First-principles data

r2SCAN+rVV10 predicts that rock-salt AlN ((110) biaxial strain, ε∥ = -3%, ε⊥ = 0) has a strain energy Es of 37.45 meV/atom and a mean in-plane stress (negative in compression) of -25.93 GPa.
r2SCAN gives fluorite-type SrF2 (under +1.5% shear between [001] and [110]) a strain energy Es of 0.356 meV/atom and a shear stress τ of 0.493 GPa.
HSE06 gives coloradoite (HgTe) (+1% axial strain in the [111] direction) a strain energy Es of 0.086 meV/atom and a uniaxial stress σ (positive in tension) of 0.555 GPa.
PET-OMat-S+D3(BJ) (machine-learned potential) predicts that Ga2TeS in P-3m1 (+6.75% shear strain between [1-100] and [0001]) has a strain energy Es of 1.526 meV/atom and a shear stress τ of -0.016 GPa.
PET-OMat-S (machine-learned potential) predicts that ordered Mg0.4Zn0.6S0.6Te0.4 in R3m (-1% axial strain in the [1-100] direction) has a strain energy Es of 0.446 meV/atom and a uniaxial stress σ (positive in tension) of -0.574 GPa.
PBEsol+D3(BJ) gives kesterite Cu2ZnSnSe4 (under +4.5% shear between [110] and [001]) a strain energy Es of 4.899 meV/atom and a shear stress τ of 1.596 GPa.
LDA predicts that ordered Mg0.5Zn0.5O in P-4m2 (ε_biax = -4.5% in the (001) plane) has a strain energy Es of 15.84 meV/atom and a mean in-plane stress (negative in compression) of -5.396 GPa.
WC predicts that ordered Sc0.5Ga0.5N in R-3m (-1% axial strain in the [0001] direction) has a strain energy Es of 1.249 meV/atom and a uniaxial stress σ (positive in tension) of -3.859 GPa.